Calculated properties

compound; space group; system; functional; result
BaCu2O3; Cmmm; +0.5% biaxial strain in the (001) plane; PBEsol+DMFT; "highest long-lived on-site d-electron moment in the paramagnetic (PM) phase 0.797 Bohr magnetons; maximum instantaneous local moment of a d shell 0.923 Bohr magnetons"
tetragonal SrRhCuGe2; I-4m2, #119; -; PBEsol+DMFT; "highest long-lived on-site d-electron moment in the paramagnetic (PM) phase 0.081 Bohr magnetons; maximum instantaneous local moment of a d shell 1.146 Bohr magnetons; quasiparticle mass enhancement 1/Z 1.060"
tetragonal TaRu4Ge3; I4/mmm, #139; -; PBEsol+DMFT; "highest long-lived on-site d-electron moment in the paramagnetic (PM) phase 0.122 Bohr magnetons; maximum instantaneous local moment of a d shell 1.464 Bohr magnetons; quasiparticle mass enhancement 1/Z 1.167"
tetragonal Ti8Cr; I4/mmm, #139; -; PBEsol+DMFT; "highest long-lived on-site d-electron moment in the paramagnetic (PM) phase 0.344 Bohr magnetons; maximum instantaneous local moment of a d shell 1.993 Bohr magnetons; quasiparticle mass enhancement 1/Z 1.274"
tetragonal CrPd3; I4/mmm, #139; -2.4% biaxial strain in the (001) plane; PBEsol+DMFT; "highest long-lived on-site d-electron moment in the paramagnetic (PM) phase 4.002 Bohr magnetons; maximum instantaneous local moment of a d shell 4.147 Bohr magnetons"
Ta4TiCrFe2; P4/mmm; -; PBEsol+DMFT; "highest long-lived on-site d-electron moment in the paramagnetic (PM) phase 0.365 Bohr magnetons; maximum instantaneous local moment of a d shell 1.797 Bohr magnetons; quasiparticle mass enhancement 1/Z 1.375"
AuCd-type MoPt; -; -; PBEsol+DMFT; "highest long-lived on-site d-electron moment in the paramagnetic (PM) phase 0.082 Bohr magnetons; maximum instantaneous local moment of a d shell 1.755 Bohr magnetons; quasiparticle mass enhancement 1/Z 1.084"
Mn2AlInN; P4/mmm; -; PBEsol+DMFT; "highest long-lived on-site d-electron moment in the paramagnetic (PM) phase 2.749 Bohr magnetons; maximum instantaneous local moment of a d shell 3.107 Bohr magnetons"
tetragonal CrNi7; P4/mmm, #123; -; PBEsol+DMFT; "highest long-lived on-site d-electron moment in the paramagnetic (PM) phase 1.204 Bohr magnetons; maximum instantaneous local moment of a d shell 2.409 Bohr magnetons; quasiparticle mass enhancement 1/Z 1.933"
orthorhombic La4NiPdN4; Cmmm, #65; +3.6% biaxial strain in the (001) plane; PBEsol+DMFT; "highest long-lived on-site d-electron moment in the paramagnetic (PM) phase 0.000 Bohr magnetons; maximum instantaneous local moment of a d shell 0.767 Bohr magnetons"
monoclinic Co3Cu8; C2/m, #12; -; PBEsol+DMFT; "highest long-lived on-site d-electron moment in the paramagnetic (PM) phase 1.128 Bohr magnetons; maximum instantaneous local moment of a d shell 1.654 Bohr magnetons; quasiparticle mass enhancement 1/Z 3.002"
trigonal Li2MgNi3H9; P-3m1, #164; -; PBEsol+DMFT; "highest long-lived on-site d-electron moment in the paramagnetic (PM) phase 0.048 Bohr magnetons; maximum instantaneous local moment of a d shell 0.934 Bohr magnetons; quasiparticle mass enhancement 1/Z 1.162"